First-principles data

dihafnium nitride (Hf2N) (P-3m1) | TM | electronic DOS in a window of about ±0.2 eV centered on the Fermi energy 0.769 states/eV per atom | mean magnitude of the group velocity on the Fermi surface 3.133 10⁵ m/s
Ge2 Nb3 Si1 Ti3(10-10) slab (P-62m), t_film = 17.7 Å | r²SCAN+SOC | electronic DOS in a window of about ±0.2 eV centered on the Fermi energy 0.582 states/eV per atom
Au5 Co1(101) slab (P4/mmm), t_film = 11.1 Å | hybrid DFT (HSE06) (remark: doubtful: the cells may be in different spin or electronic states, so their differences needn't come from the stated change) | electronic DOS in a window of about ±0.2 eV centered on the Fermi energy 0.274 states/eV per atom | spin polarization ratio near the Fermi energy -4.19 % | highest spin magnetic moment among all atomic sites 2.385 μ_B
Ga1 Rh5 Y6(001) slab (Immm), t_film = 21.7 Å | r²SCAN+rVV10 | electronic DOS in a window of about ±0.2 eV centered on the Fermi energy 0.575 states/eV per atom
Co2Pt, (001) film, about 11 Å thick | DFT (r2SCAN) | electronic DOS in a window of about ±0.2 eV centered on the Fermi energy 0.835 states/eV per atom | highest spin magnetic moment among all atomic sites 2.127 μ_B
Al5 Ni2 Ta1 Ti2(101) slab (P4/mbm), t_film = 5.3 Å | DFT (r2SCAN) | electronic DOS in a window of about ±0.2 eV centered on the Fermi energy 0.615 states/eV per atom
VFe2Pt3, (110) film, about 8 Å thick ({110} on the underlying tetragonal axes) | DFT (r2SCAN) (remark: doubtful) | electronic DOS in a window of about ±0.2 eV centered on the Fermi energy 0.868 states/eV per atom | spin polarization ratio near the Fermi energy -36.69 % | highest spin magnetic moment among all atomic sites 3.388 μ_B
Sn2 Ta1 Ti3(10-10) slab (P-3m1), t_film = 4.0 Å | DFT (r2SCAN) | electronic DOS in a window of about ±0.2 eV centered on the Fermi energy 1.573 states/eV per atom
Hf3 Ir1 Ru2(110) slab (P4/mmm), t_film = 9.2 Å | DFT (PBEsol) | electronic DOS in a window of about ±0.2 eV centered on the Fermi energy 0.447 states/eV per atom
Bi1 La3 Se2(10-10) slab (P-3m1), t_film = 11.4 Å | SCAN+rVV10 | electronic DOS in a window of about ±0.2 eV centered on the Fermi energy 0.584 states/eV per atom
SrRuSn3 (I4mm), (100) surface, 4.8 Å film | DFT (PBEsol) | electronic DOS in a window of about ±0.2 eV centered on the Fermi energy 0.864 states/eV per atom
Mo1 O8 Ti1 V2(010) slab (Cmm2), t_film = 9.9 Å | DFT (PBEsol) | electronic DOS in a window of about ±0.2 eV centered on the Fermi energy 0.460 states/eV per atom | spin polarization ratio near the Fermi energy 60.54 % | highest spin magnetic moment among all atomic sites 1.220 μ_B